When GaAlAs2 (P-4m2) with Be on 12.5% of the Al sites (1.4×10²¹ cm⁻³) (ordered alloy, periodic array of neutral dopants, at the undoped r2SCAN lattice, no spin-orbit coupling) is calculated with HSE06 on r²SCAN geometries (remark: not checked against measurements), the E_c(Γ) − E_CBM in the undoped host is 0.049 eV, the doping shift ΔE_Γ − ΔE_c of the CB valley at Γ relative to the band edge is 0.014 eV, the energy of the electron valley a fraction 0.94 from Γ toward M, referenced to the CBM, undoped host is 0.254 eV and the doped-minus-undoped energy of the conduction valley at 0.94 of the way from Γ to M relative to the conduction band edge is 0.028 eV.
When GaAlAs2:Si (P-4m2, [Si] = 3.4×10²⁰ cm⁻³, 1.56% of As sites) (ordered alloy, neutral dopants in a periodic supercell, undoped r2SCAN lattice parameters, without SOC) is calculated with LAK on r²SCAN geometries (remark: not checked against measurements), the E_c(Γ) − E_CBM in the undoped host is 0.144 eV, the doping shift ΔE_Γ − ΔE_c of the CB valley at Γ relative to the band edge is 0.004 eV, the energy of the electron valley a fraction 0.94 from Γ toward M, referenced to the CBM, undoped host is 0.248 eV and the doped-minus-undoped energy of the conduction valley at 0.94 of the way from Γ to M relative to the conduction band edge is -0.007 eV.